PET-OMAD-S (machine-learned potential) predicts that ZrTi2MoSi8 (space group #21) has a mean atomic volume of 14.3 Å^3/atom.